Computed values

## amorphous SiO2 film surface with an areal OH density of 4.1/nm², tetrakis(dimethylamido)hafnium adsorbed on a full inhibitor layer of CF3COOH (bound by CF3COOH + OH* → C2O2F3* + H2O; 3.4 per nm²), 1.45 nm² supercell, gas pressure 10 Pa
transition-state theory on ωB97M-V//r2SCAN+rVV10 results
remark: not checked against measurements; one patch of a glass that a learned potential made; the slab has a lower form; with estimated vibrations
common logarithm of the fraction of sites occupied by the intact molecule at equilibrium at 250 °C, disregarding reactions: -12.8

## clean TiN(100), HfCl4 adsorbed, 1.16 nm² supercell, gas pressure 10 Pa
transition-state theory on rev-vdW-DF2//r2SCAN+rVV10 results
remark: not checked against measurements
common logarithm of the fraction of sites occupied by the intact molecule at equilibrium at 250 °C, disregarding reactions: 0.0